Simulation summary

In experiments on Br2 Mn1 (CdI2 type, P-3m1), the density is 4.385 g/cm³ (298 K, pycnometry in toluene). When Br2 Mn1 (space group P-1) is calculated with r²SCAN+U+rVV10, the density ρ is 4.50 g/cm^3 and the decomposition energy (negative if stable) is 23 meV per atom.
Measurements on As4S3 (Pnma) find a density of 3.57 g/cm³ (α-dimorphite, X-ray density, X-ray diffraction). We ran r²SCAN+D4 on dimorphite (As4S3) (space group Pnma) and found that its density ρ is 3.55 g/cm^3 and its decomposition energy (negative if stable) is 12 meV per atom.
When Co2 F6 Rb1 (space group P42/mmc) is calculated with r²SCAN+U, the density ρ is 4.15 g/cm^3 and the decomposition energy (negative if stable) is 60 meV per atom.
When Cd1 Cs1 Li1 Se2 (space group I-4m2) is calculated with DFT-r2SCAN, the density ρ is 4.73 g/cm^3, the decomposition energy (negative if stable) is -39 meV per atom and the cohesive energy E_c is 2.93 eV/atom.
We ran r²SCAN+rVV10 on O4 Ti1 V1 (space group Cmc21) and found that its density ρ is 3.88 g/cm^3, its decomposition energy (negative if stable) is 48 meV per atom and its cohesive energy E_c is 6.52 eV/atom.
When Cr1 Cs5 H2 P2 (space group P42/m) is calculated with r²SCAN+rVV10, the density ρ is 3.64 g/cm^3, the decomposition energy (negative if stable) is 69 meV per atom, the cohesive energy E_c is 2.27 eV/atom and the density of states at the Fermi level is 0.35 per eV per atom.
We ran r²SCAN+rVV10 on K1 S2 Ti1 (space group R-3m) and found that its density ρ is 3.04 g/cm^3, its cohesive energy E_c is 4.61 eV/atom and its density of states at the Fermi level is 0.278 per eV per atom.
When Fe2 Rh1 Si1 (space group P4/nmm) is calculated with DFT-r2SCAN, the density ρ is 8.45 g/cm^3, the decomposition energy (negative if stable) is -27 meV per atom, the cohesive energy E_c is 5.33 eV/atom and the density of states at the Fermi level is 0.27 per eV per atom.
We ran DFT-r2SCAN on Fe1 Rh2 Ti1 (space group Fm-3m) and found that its density ρ is 9.22 g/cm^3, its cohesive energy E_c is 5.59 eV/atom and its density of states at the Fermi level is 1.051 per eV per atom.
We ran DFT-r2SCAN on Fe3 Mo13 Pt16 (space group Cmmm) and found that its density ρ is 15.72 g/cm^3, its decomposition energy (negative if stable) is 92 meV per atom, its cohesive energy E_c is 5.82 eV/atom and its density of states at the Fermi level is 0.70 per eV per atom.
When Bi3 K3 Tl2 (space group Cmcm) is calculated with r²SCAN+rVV10, the density ρ is 6.63 g/cm^3, the cohesive energy E_c is 2.22 eV/atom and the density of states at the Fermi level is 0.397 per eV per atom.
We ran r²SCAN+rVV10 on Na2 O6 Tc1 W1 (space group R3) and found that its density ρ is 5.70 g/cm^3, its decomposition energy (negative if stable) is 78 meV per atom and its cohesive energy E_c is 5.53 eV/atom.
When NaGaBr2Cl2 (space group Cmcm) is calculated with r²SCAN+rVV10, the density ρ is 3.00 g/cm^3, the decomposition energy (negative if stable) is 37 meV per atom and the cohesive energy E_c is 3.06 eV/atom.
We ran DFT-r2SCAN on F9 V2 (space group P1) and found that its density ρ is 3.20 g/cm^3, its decomposition energy (negative if stable) is 15 meV per atom and its cohesive energy E_c is 4.56 eV/atom.
When Hf2N2S (space group P63/mmc) is calculated with DFT-r2SCAN, the density ρ is 9.77 g/cm^3, the decomposition energy (negative if stable) is -140 meV per atom and the cohesive energy E_c is 7.08 eV/atom.
As measured, Br1 C1 N1 (Pmmn) has a density of 2.01 g/cm³ (291 K). We ran r²SCAN+rVV10 on Br1 C1 N1 (space group Pmmn) and found that its density ρ is 2.76 g/cm^3, its decomposition energy (negative if stable) is 531 meV per atom and its cohesive energy E_c is 4.15 eV/atom.
We ran r²SCAN+rVV10 on Ba3 Li1 Rh1 (space group P63/mmc) and found that its density ρ is 4.10 g/cm^3, its decomposition energy (negative if stable) is 18 meV per atom, its cohesive energy E_c is 2.95 eV/atom and its density of states at the Fermi level is 0.75 per eV per atom.
When Mg3 N1 P1 (space group P63/mmc) is calculated with r²SCAN+rVV10, the density ρ is 2.37 g/cm^3 and the cohesive energy E_c is 3.59 eV/atom.
When YBO3 (space group R-3c) is calculated with DFT-r2SCAN, the density ρ is 4.13 g/cm^3, the decomposition energy (negative if stable) is 32 meV per atom and the cohesive energy E_c is 7.11 eV/atom.
We ran r²SCAN+rVV10 on Na2AgHgCl6 (space group P21/c) and found that its density ρ is 3.97 g/cm^3, its decomposition energy (negative if stable) is 14 meV per atom and its cohesive energy E_c is 2.68 eV/atom.
We ran DFT-PBE on Mg1 Ni1 P1 (space group Pnma) and found that its density ρ is 4.59 g/cm^3, its cohesive energy E_c is 3.86 eV/atom and its density of states at the Fermi level is 0.48 per eV per atom.
When Cr1 Lu3 Mg2 S8 (space group R-3m) is calculated with DFT-r2SCAN, the density ρ is 4.69 g/cm^3, the decomposition energy (negative if stable) is 38 meV per atom and the cohesive energy E_c is 5.00 eV/atom.
We ran r²SCAN+rVV10 on Li1 O2 Tl1 (space group R-3m) and found that its density ρ is 8.62 g/cm^3, its decomposition energy (negative if stable) is 32 meV per atom and its cohesive energy E_c is 3.70 eV/atom.
We ran r²SCAN+rVV10 on F1 I1 Sn1 (space group Pnma) and found that its density ρ is 5.44 g/cm^3, its decomposition energy (negative if stable) is 24 meV per atom and its cohesive energy E_c is 3.40 eV/atom.
When In2 Li1 Rh1 (space group Fm-3m) is calculated with DFT-r2SCAN, the density ρ is 8.35 g/cm^3, the decomposition energy (negative if stable) is -20 meV per atom, the cohesive energy E_c is 3.45 eV/atom and the density of states at the Fermi level is 0.35 per eV per atom.
When Cr1 F5 Sc1 (space group P21/m) is calculated with r²SCAN+U+rVV10, the density ρ is 3.11 g/cm^3 and the decomposition energy (negative if stable) is 37 meV per atom.
We ran DFT-r2SCAN on C1 Lu2 O1 (space group R-3m) and found that its density ρ is 11.17 g/cm^3, its cohesive energy E_c is 6.75 eV/atom and its density of states at the Fermi level is 0.034 per eV per atom.
When LiCaCoF6 (space group P-31c) is calculated with DFT-r2SCAN, the density ρ is 3.49 g/cm^3, the decomposition energy (negative if stable) is 74 meV per atom and the cohesive energy E_c is 4.55 eV/atom.
As measured, Ca(OH)2 (P-3m1) has a density of 2.3 g/cm³ (298 K) and a cohesive energy of 2097.9 kJ/mol (298 K, standard enthalpy of atomisation). When Ca(OH)2 (space group P-3m1) is calculated with r²SCAN+rVV10, the density ρ is 2.34 g/cm^3, the decomposition energy (negative if stable) is -40 meV per atom and the cohesive energy E_c is 4.57 eV/atom.
When La2 Ni1 Zn5 (space group P21/m) is calculated with DFT-PBE, the density ρ is 7.03 g/cm^3, the decomposition energy (negative if stable) is 24 meV per atom, the cohesive energy E_c is 2.70 eV/atom and the density of states at the Fermi level is 0.46 per eV per atom.
When Ga2 H3 Mg3 Ni5 (space group P4/mmm) is calculated with DFT-r2SCAN, the density ρ is 6.16 g/cm^3, the decomposition energy (negative if stable) is 45 meV per atom, the cohesive energy E_c is 3.44 eV/atom and the density of states at the Fermi level is 0.29 per eV per atom.
When F6 Ni1 Pd1 (space group R-3) is calculated with DFT-PBE, the density ρ is 4.64 g/cm^3, the decomposition energy (negative if stable) is -52 meV per atom and the cohesive energy E_c is 3.40 eV/atom.